- one Mg atom on a substrate-free 1T-ZrS₂ single layer with an isolated S vacancy in the upper atomic plane of S, where it lands from above: r2SCAN+rVV10 (remark: this method missed its lab check) height above the sheet's mid-plane 2.15 Å
- gas-phase reaction TaBr5 + H2 → TaHBr4 + HBr: transition-state theory on CCSD(T)//PBE0-D3(BJ) (remark: not checked against measurements) log10 of the rate per molecule in s⁻¹ under 100 Pa of the co-reactant (200 °C) -8.2, log10 of the rate per molecule in s⁻¹ under 100 Pa of the co-reactant (300 °C) -6.2, log10 of the rate per molecule in s⁻¹ under 100 Pa of the co-reactant (400 °C) -4.7
- hexagonal molybdenum ditelluride, chlorine dopant on a tellurium site (Cl(Te)), with the pure elements as reservoirs: HSE06 (remark: a lower state may be missing; not checked against measurements) formation energy with Fermi level in mid gap 0.17 eV, most stable charge with Fermi level in mid gap 1 e, formation energy with Fermi level at valence band top (charge +1) -0.43 eV, formation energy with Fermi level at valence band top (charge 0) 0.41 eV
- amorphous indium-gallium oxide (1:2 In:Ga), O atom (bonded to 1 In and 2 Ga; 3.30 Å from the defect) at an O vacancy (charge +2; the missing O was bonded to 4 Ga; nearest metals Ga at 2.1 Å, Ga at 2.1 Å, Ga at 2.1 Å, Ga at 2.2 Å and Ga at 3.3 Å): r2SCAN (remark: such values missed their lab check; a learned potential made the glass) quadrupole coupling C_Q of ¹⁷O 5.82 MHz, field-gradient asymmetry η 0.53
- stack of MoS2, WS2 and WS2 (bottom to top) in AbA BcB CbC stacking, sites lettered from the bottom, anions in capitals, strained to a common lattice: HSE06-D3(BJ) on r2SCAN+rVV10 geometries (remark: not checked against measurements) electrostatic potential step (vacuum above minus below) -25.5 mV, out-of-plane 2D polarization (positive upward) -0.226 pC/m
- SiClF2 adsorbed on Si-terminated PtSi(011) (axes b < a < c): rev-vdW-DF2 shortest bond from adsorbate Si to surface Si 2.33 Å, F-Si bond length within the adsorbate 1.60 Å, Si-Cl bond length within the adsorbate 2.05 Å
- TiO₂ (rutile phase, 8-f.u. supercell, 1 Ti replaced with Hf), (110) film at +2% biaxial strain, space group Cm, the ideal rutile cell's axes a ≤ b: LDA (remark: the same calculation in PBEsol on the r2SCAN+rVV10 structure missed its lab check; for one orientation of the dopants; its symmetry isn't settled) optical permittivity along a 6.58, optical permittivity along b 6.58, optical permittivity along c 7.91
- In substituting for Al at the 180° domain wall on (213̄0) in wurtzite AlN, an IDB* with a kink every 2½ cells, whose step moves those kinks, charge 0, one defect per 82 Å² of wall: LDA on r2SCAN+rVV10 geometries (remark: not checked against measurements) barrier for the wall to step through the defect (easier direction) 0.919 eV, barrier for the wall to step through the defect (harder direction) 0.930 eV, highest overall climb for the wall to pass the defect (easier direction) 1.220 eV, highest overall climb for the wall to pass the defect (harder direction) 1.227 eV, barrier for the same area of wall without the defect 0.976 eV
- gaseous SbH2(NH2), name: amidodihydridoantimony: binary-encounter-Bethe (BEB) theory on Hartree-Fock orbitals with an ωB97M-V threshold (remark: not checked against measurements) total electron-impact ionization cross section at 70 eV 7.86 Å², total electron-impact ionization cross section at 100 eV 7.38 Å², total electron-impact ionization cross section at 200 eV 5.56 Å², total electron-impact ionization cross section at 500 eV 3.14 Å², total electron-impact ionization cross section at 1000 eV 1.87 Å²
- a-InGaZnO₄, O atom (bonded to 1 In, 1 Ga and 1 Zn; 3.97 Å from the defect) at interstitial H (charge -1; as H on metal; nearest metals In at 1.8 Å, In at 2.0 Å, Ga at 2.7 Å, Zn at 2.7 Å and Zn at 3.0 Å): HSE06 on r2SCAN geometries (remark: such values missed their lab check; a learned potential made the glass; usually not the lowest form at this charge; includes a lasting rearrangement of the glass) quadrupole coupling C_Q of ¹⁷O 4.56 MHz
- non-crystalline In–Ga–Zn oxide with [In]:[Ga]:[Zn] = 1:3:2, Ga atom (bonded to 4 O; 3.56 Å from the defect) at an O vacancy holding one H (charge +1; as H on metal; the missing O was bonded to 1 In, 1 Ga and 1 Zn; nearest metals Zn at 1.8 Å, In at 2.2 Å, Ga at 2.7 Å, Zn at 3.3 Å and Zn at 3.7 Å): HSE06 on r2SCAN geometries (remark: such values missed their lab check; a learned potential made the glass) quadrupole coupling C_Q of ⁷¹Ga 25.2 MHz
- tetragonal TaAs (tantalum arsenide) [#109], isolated [100] nanowire with a diameter of 0.44 nm, made, 3 atoms per repeat, as TaAs2: r2SCAN (remark: this method missed its lab check on elements' work functions; the relaxation wasn't fully converged; magnetic here, unlike the bulk, perhaps spuriously) work function 4.45 eV
- Pb2ZrTiO6 [R3m], Cu on Pb's site, on the 3a site with 9 O neighbours at a mean 2.77 Å: r2SCAN distance from the Cu atom to its nearest neighbour, O (charge +1) 1.84 Å, displacement of the Cu atom from the lattice site (charge +1) 1.49 Å, distance from the Cu atom to its nearest neighbour, O (charge 0) 1.96 Å, displacement of the Cu atom from the lattice site (charge 0) 1.44 Å, distance from the Cu atom to its nearest neighbour, O (charge -1) 1.92 Å, displacement of the Cu atom from the lattice site (charge -1) 1.41 Å
- bare CoSi2(111), ending in a Si-Co-Si trilayer, surface Si atom (bonded to 3 Co and Si, and to W of the adsorbate; level with the adsorbate-free surface's top heavy atom; one of 2 alike) beside reacted W(CO)6 (split into C5O5W (on Co and Si) and CO (on Co)), coverage 0.91 per nm²: r2SCAN+rVV10 (remark: other products may be lower) shortest bond length Si-Co 2.25 Å, longest bond length Si-Co 2.29 Å, bond length Si-Si 2.59 Å, bond length Si-W (to the adsorbate) 2.93 Å
- HfCl₄ adsorbed on Cl-terminated Si(111), with one Cl on each top Si atom, coverage 0.87 per nm², intact: RPA@PBEsol//r2SCAN+rVV10 (remark: not checked against measurements) adsorption energy (negative if bound) -0.29 eV
- amorphous Si₃N₄ surface bearing 4.3 fluorine atoms and 4.3 NH groups per square nanometer, etch step (*N)3SiF + H2O(g) → (*N)2SiF(OH) + *NH (H2O breaking the Si-N back bond), at the Si that starts bonded to F at 1.58, N at 1.73, N at 1.77 and N at 1.80 Å, whose 1.80 Å bond breaks, 1.16 nm² cell: RPBE//r2SCAN+rVV10 (remark: r2SCAN+rVV10 missed its lab check on barriers; a higher saddle may lie on the way; its edge-sharing tetrahedra may be unusually reactive; one patch of a glass that a learned potential made; one site of one small amorphous model; the surface is metastable, as it has a lower form) activation barrier (from the adsorbed state) 1.02 eV, transition-state energy (relative to the separated reactants) 0.82 eV, reverse barrier 1.96 eV
- gas-phase dissociative electron attachment e⁻ + Al(MeCp)Me2 → Al(MeCp)Me⁻ (rearranged) + CH3: PBE0-D3(BJ)//ωB97X-D3(BJ) (remark: not checked against measurements) thermochemical threshold energy at 0 K 2.25 eV
- (101̄4) facet of MgCl₂, reaction Mg(PEt3)* + 2 Cl* → Mg vacancy + MgCl2(PEt3)(g) at a top Mg atom (originally bonded to 5 Cl), 1.56 nm² cell: r2SCAN+rVV10 (remark: not checked against measurements) desorption energy of the etch product 3.38 eV
- SiO₂(101) (α-cristobalite, 4.9 NH₂/nm²), band of the scissor of NH2 bonded to Hf and Si (mixed with the scissor of NH2 bonded to Si; 2 modes per cell) at the reacting site after the step N-H* + HfCl4 → N-HfCl3* + HCl, 1.6 nm² cell: PBEsol (remark: not checked against measurements; one of several forms of this termination; the product may have lower forms; rough, from few k-points) infrared intensity (per cell, summed over both in-plane directions) 18 km/mol
- gas-phase reaction Ti(NMe2)4(PH3) → Ti(NMe2)4 + PH3: ωB97M(2)//PBE0-D3(BJ) (remark: not checked against measurements; a ligand is only loosely held) bond dissociation enthalpy at 298 K 10.4 kJ/mol
- gas-phase ion-pair formation e⁻ + RuCpH(CO) → RuCpH⁻ + CO⁺ + e⁻: r2SCAN-D4//ωB97X-D3(BJ) (remark: not checked against measurements; a ground state's spin is unsure) thermochemical threshold energy at 0 K 15.75 eV
- the reaction RuCl(CO)3* → RuCl(CO)2* + CO* on Ru(0001): rev-vdW-DF2 (remark: this method puts whole depositions too far uphill) reaction energy (each species adsorbed separately) 0.24 eV
- gaseous InEt2(hmds)⁺, doublet, cation of: (bis(trimethylsilyl)amido)diethylindium (INCA-1): ωB97X-D3(BJ) Hirshfeld charge on the In atom 0.62 e, Hirshfeld charge on each ethyl ligand -0.06 e, Hirshfeld charge on the bis(trimethylsilyl)amido ligand 0.49 e, Hirshfeld spin population on the In atom 0.02, Hirshfeld spin population on each ethyl ligand 0.02, Hirshfeld spin population on the bis(trimethylsilyl)amido ligand 0.95
- Sr-doped, O-deficient tetragonal ZrO₂ (P42/nmc) with Sr on 3.12% of cation sites and compensating vacancies on 1.56% of O sites, clamped to the polar phase's (111) plane at -3% biaxial strain, in its own lowest orientation, one quasi-random Zr31SrO63 cell: r2SCAN (remark: not checked against measurements; the tetragonal cell is distorted, and is tetragonal only on average) calculated band gap (counting any defect levels) 4.4 eV
- H interstitial near the amorphous HfO₂/amorphous In₃GaZn₂O₈ interface, 6.2 Å into the amorphous HfO2 from interface 2, bonded to 1 O at charge +1, bonded to 3 Hf at charge -1: HSE06 (remark: one site in one model; the H stays a proton, with its electrons on the stack's own atoms; a charge may be bound only by the small cell; this method missed its lab check) effective correlation energy U (charge 0) -4.03 eV
- Mn at the Σ13 (510)[001] symmetric tilt grain boundary in fcc Cu, 1.02 solute atoms per nm²: r2SCAN (remark: this method missed its lab check) segregation energy from its most stable site in bulk Cu (negative if bound) (most stable site) -0.60 eV
- Ag adatom on a free-standing InSe monolayer containing a single top-layer Se vacancy, at the transition state for passing through: r2SCAN+rVV10 height above the sheet's mid-plane -1.78 Å, Bader charge of Ag 0.15 e, Hirshfeld moment of Ag 0.02 μB, net spin moment 1 μB, shortest Ag-Se distance 2.60 Å, shortest Ag-In distance 2.67 Å
- dissociation of adsorbed SiH₄ into adsorbed SiH₃ and an adsorbed H atom on Ni-terminated δ-Ni₂Si(100) (axes b < a < c): optB88-vdW//rev-vdW-DF2 (remark: the same calculation in rev-vdW-DF2 missed its lab check) activation barrier from the adsorbed reactant 0.09 eV, energy of the transition state relative to the gas-phase reactant -1.46 eV
- non-crystalline In–Ga–Zn oxide with [In]:[Ga]:[Zn] = 2:3:1, O atom (bonded to 3 In at 2.03 to 2.12 Å), defect-free, quenched sample 2: HSE06 on r2SCAN geometries (remark: such values missed their lab check; a learned potential made the glass) quadrupole coupling C_Q of ¹⁷O 5.36 MHz
- In-doped Si₃Ge (P-4m2, 1.5×10²¹ cm⁻³, 12.5% of Ge sites substituted), ordered alloy, periodic array of neutral dopants, at the undoped r2SCAN lattice, no spin-orbit coupling: LAK on r2SCAN geometries (remark: not checked against measurements) spectral weight kept by the unfolded band (at the Fermi surface) 64 %, share of the band on In (at the Fermi surface) 13 %, share of the band on the replaced atom before doping (at the Fermi surface) 4.2 %
- tetragonal (P42/nmc) ZrO2 with Ti on 12.5% of the cation sites, clamped to the polar phase's (001) plane at 0% biaxial strain, in its own lowest orientation, one quasi-random Zr28Ti4O64 cell: PBEsol (remark: not checked against measurements; the tetragonal cell is distorted, and is tetragonal only on average) mean optical permittivity 5.66
- (114)[1-10] symmetric tilt grain boundary in θ-CuAl2: r2SCAN radius of the largest interstitial hole, to the nearest nucleus 2.12 Å